Calculated properties

WC predicts that WMoRu6 intermetallic (P-6m2, hexagonal) (on the lattice of WMoCo6) has a density of states within about 0.2 eV of the Fermi level of 0.773 states/eV per atom.
DFT (PBEsol) predicts that InGa2AsSb2 (Cm, monoclinic) (+2.4% uniaxial strain along [100], other dimensions held) has an energy relative to the unstrained cell of 4.860 meV/atom and a uniaxial stress, positive in tension of 2.332 GPa.